Calculated properties

Sc₆SeO₁₂ [#148]
functional: r2SCAN meta-GGA
maximum polar-mode LO frequency ω_LO: 747 cm^-1